First-principles data

| compound | symmetry | system | functional | net spin moment of the cell [μB] | largest spin moment on one atom [μB] |
|---|---|---|---|---|---|
| LiMnO2 | Fddd | neutral O vacancy, 32-atom cell | SOGGA | 0.000 | 3.924 |
| orthorhombic InLaO$_{3}$ | Pnma, orthorhombic | Re on the In site, 12.5% Re doping | r²SCAN | 2 | 1.195 |